We ran r²SCAN+D3(BJ) on an atomically thin sheet of SrBiSe2F (P4/nmm, #129) (2-layer) and found that its CBM depth below vacuum is 4.72 eV. We ran r²SCAN+D3(BJ) on a sheet of Ti2PSe2 (R-3m) (2 layers) and found that its cleaving energy is 0.51 J/m². When Pt5Ag (P4/mmm, #123) is calculated with MS-PBEl, the D(E) averaged from about 0.2 eV below to about 0.2 eV above EF is 1.392 states/eV per atom. When the (100) face of HfNb2Si2 (P4/mbm, #127) (13.6 Å slab) is calculated with r²SCAN+SOC, the computed Eg is 0.00 eV. We ran r2SCAN on K2HfH6 (P-62m) and found that its average volume per atom is 12.5 A^3/atom. We ran PBEsol on LiIn5S4Se4 (P-42m, #111) and found that its average volume per atom is 26.0 A^3/atom. When Pb_Ga in ScIrGa (Pnma, #62) (on 1 of 8 sublattice sites) is calculated with vdW-DF3-opt1 (remark: doubtful: it includes the strain energy of another functional's geometry), the ΔE_sub is 1.61 eV. We ran DD-r²SCANH on Pt substituting for Cu in chalcopyrite CuAlSe2 (I-42d) (1 in 8) and found that its computed widest gap in the density of states around EF is 1.111 eV, its computed occupied-unoccupied gap is 0.000 eV, its M_tot per cell is 1 μB and its largest on-site spin moment is 0.501 μB. Experimentally, undoped CuAlSe2 (chalcopyrite, I-42d) has a band gap of 2.67 eV (298 K). When ordered CdS0.6Se0.2Te0.2 (Imm2, #44) is calculated with PBEsol, the lowest optical-branch frequency at the BZ center (negative for an imaginary mode) is 29.31 cm⁻¹. We ran r2SCAN on neutral v_Br (14-fold site) in ordered Cs0.6Li0.4Br (Imm2, #44) (30-atom simulation cell) and found that its M_tot per cell is 1 μB and its largest on-site spin moment is 0.047 μB. When an atomically thin sheet of HMnCl3 (P-1, #2) (1 ML) is calculated with LDA (remark: not the ground state; doubtful: it includes the strain energy of another functional's geometry), the formation energy is -0.92 eV per atom. When neutral v_W in NbWMo2 (P4/mmm, #123) (32-atom simulation cell) is calculated with r²SCAN+SOC, the D(E) averaged from about 0.4 eV below to about 0.4 eV above EF is 0.630 states/eV per atom.